Calculations on Ta at the coincidence interface of Cu(111) with Ti(0001) (most stable site, one solute atom per 0.66 nm², matched at 4:3 surface cells, rotated by 30°, Ti strained by -0.6% and -0.6%) with DFT-r2SCAN (remark: an idealized interface, with no sites tried inside the Ti) yield a r_min(Ta–Cu) measured from the solute of 2.55 Å, a r_min(Ta–Ti) measured from the solute of 2.60 Å, a local magnetic moment of the Ta solute from Hirshfeld analysis of 0.00 μB and an atomic volume of the Ta solute (Voronoi) of 13.7 Å³.